Calculated properties

MgCoNi2C (P4/mmm, tetragonal); HSE06; DOS near E_F (about ±0.2 eV) 0.326 states/eV per atom
HfPd (P21/m, monoclinic); HSE12s; DOS near E_F (about ±0.2 eV) 0.514 states/eV per atom; Fermi-surface average of v_F 3.783 10⁵ m/s
HfNb2CN2 (Immm, orthorhombic), constrained to the HfZr2CN2 lattice; r2SCAN+SOC; DOS near E_F (about ±0.2 eV) 0.315 states/eV per atom
Ti2VCN2 (Cm); HSE06; DOS near E_F (about ±0.2 eV) 0.358 states/eV per atom; electron spin polarization in an energy window around E_F 38.51 %; largest single-site spin moment (m_max) 0.825 μ_B
Pt5Tl (Cmmm, orthorhombic); LDA; DOS near E_F (about ±0.2 eV) 0.998 states/eV per atom
PtAu3 (C2/m, monoclinic), biaxially strained by -1.2% in the (001) plane; r2SCAN+SOC; DOS near E_F (about ±0.2 eV) 0.408 states/eV per atom; Fermi-surface average of v_F 7.291 10⁵ m/s
Pd5SnSe2 (I4/mmm, tetragonal), +3% biaxial strain parallel to (001), zero out-of-plane strain; r2SCAN+D3(BJ)-ATM; DOS near E_F (about ±0.2 eV) 0.505 states/eV per atom; average in-plane stress (σ_xx + σ_yy)/2 (tensile > 0) 3.272 GPa
NiAu (P4/nmm, tetragonal), P = 4 GPa; r2SCAN; DOS near E_F (about ±0.2 eV) 0.709 states/eV per atom; Fermi-surface average of v_F 3.349 10⁵ m/s; electron spin polarization in an energy window around E_F -61.50 %; largest single-site spin moment (m_max) 0.682 μ_B
PdIn (Pm-3m); TM; DOS near E_F (about ±0.2 eV) 0.324 states/eV per atom; Fermi-surface average of v_F 10.57 10⁵ m/s
Al3InSe4 (Pm-3m, cubic), ε = +1.6% along [110], all other strain components zero; TM; DOS near E_F (about ±0.2 eV) 0.479 states/eV per atom; E(ε) − E(0) 1.445 meV per atom; uniaxial tensile stress (negative in compression) 1.354 GPa
CrIrSe (Cmcm); r2SCAN+D3(BJ); DOS near E_F (about ±0.2 eV) 0.406 states/eV per atom
LiNi (R-3m), on the lattice of MgNi; PBEsol (remark: doubtful: the average over energy may be far from the value at the Fermi level itself, and can even change the other way); DOS near E_F (about ±0.2 eV) 1.109 states/eV per atom
2H-tantalum(IV) sulfide, ε_[11-20] = -1.5%, uniaxial; LDA (VWN); DOS near E_F (about ±0.2 eV) 0.778 states/eV per atom
Nb3Au (P4/mmm); TPSS; DOS near E_F (about ±0.2 eV) 0.949 states/eV per atom; Fermi-surface average of v_F 3.650 10⁵ m/s
Al3Sn (Pm-3m, cubic); HSE06; DOS near E_F (about ±0.2 eV) 0.335 states/eV per atom
MgSrCu2 (P63/mmc); HISS; DOS near E_F (about ±0.2 eV) 0.418 states/eV per atom
Ba2LiAuAs2 (P-6m2, hexagonal); r2SCAN+SOC; DOS near E_F (about ±0.2 eV) 0.024 states/eV per atom
TaNbWMo (F-43m, cubic); mBEEF; DOS near E_F (about ±0.2 eV) 0.554 states/eV per atom; Fermi-surface average of v_F 8.421 10⁵ m/s
YAu2Al2 (I4/mmm); LDA; DOS near E_F (about ±0.2 eV) 0.500 states/eV per atom
CdPtSn2O6 (Cmmm, orthorhombic), ε_[001] = +0.75%, uniaxial; TM; DOS near E_F (about ±0.2 eV) 0.076 states/eV per atom; E(ε) − E(0) 0.386 meV per atom; uniaxial tensile stress (negative in compression) 1.629 GPa
cubic perovskite BaMoO3, biaxially strained by +2.4% in the (001) plane; PBEsol+U; DOS near E_F (about ±0.2 eV) 0.398 states/eV per atom; average in-plane stress (σ_xx + σ_yy)/2 (tensile > 0) 7.342 GPa
Zr4BN3 (Pm-3m); r2SCAN; DOS near E_F (about ±0.2 eV) 0.300 states/eV per atom; G_Hill 159.4 GPa; E_Hill 390.2 GPa; C11 476.8 GPa; C12 114.5 GPa; C44 146.4 GPa
Zr2Ir (I4/mmm, tetragonal); HSE06; DOS near E_F (about ±0.2 eV) 0.374 states/eV per atom; Fermi-surface average of v_F 5.695 10⁵ m/s
Hf2AlSi2 (Immm, orthorhombic), biaxially strained by -1.6% in the (010) plane; vdW-DF3-opt2; DOS near E_F (about ±0.2 eV) 0.394 states/eV per atom